{"formula": "tetragonal La2 Pt3 Ru1 Si4", "sg": "P-4m2, tetragonal", "xc": "DFT (r2SCAN)", "450 nm reflectance [%]": 44, "550 nm reflectance [%]": 46, "633 nm reflectance [%]": 49, "650 nm reflectance [%]": 50}
{"formula": "rhombohedral Cs5 In1 Pb8", "sg": "R-3m, rhombohedral", "xc": "DFT (r2SCAN)", "mean Bader basin volume V_Bader of Cs [Å³]": 43.6, "mean Bader basin volume V_Bader of In [Å³]": 31.6, "mean Bader basin volume V_Bader of Pb [Å³]": 47.4}
{"formula": "trigonal C1 N1 P2 Ti4", "sg": "P-3m1, trigonal", "xc": "DFT (r2SCAN)", "theoretical band gap [eV]": 0.00}
{"formula": "Ba2CdThTe5", "sg": "Cmc21", "xc": "r²SCAN+rVV10", "mean Bader basin volume V_Bader of Ba [Å³]": 28.9, "mean Bader basin volume V_Bader of Cd [Å³]": 23.2, "mean Bader basin volume V_Bader of Th [Å³]": 24.1, "mean Bader basin volume V_Bader of Te [Å³]": 45.2}
{"formula": "rhombohedral Ca1 Rh6 Se8", "sg": "R-3, rhombohedral", "xc": "DFT (r2SCAN)", "E_form [eV atom⁻¹]": -0.60}
{"formula": "Mg3Ag4", "sg": "I4/mmm", "xc": "DFT (r2SCAN)", "mean interband ε″ (800–2500 nm)": 17}
{"formula": "tetragonal Ag1 Ca1 Sr4", "sg": "P4/mmm, tetragonal", "xc": "DFT (r2SCAN)", "dNN(Sr–Ag) [Å]": 3.41, "shortest Sr–Sr distance [Å]": 3.74, "shortest Ca–Ca distance [Å]": 4.04}
{"formula": "rhombohedral Cu3 F3 O4 P1", "sg": "R3, rhombohedral", "xc": "DFT (r2SCAN)", "dNN(P–O) [Å]": 1.54, "dNN(Cu–F) [Å]": 1.85}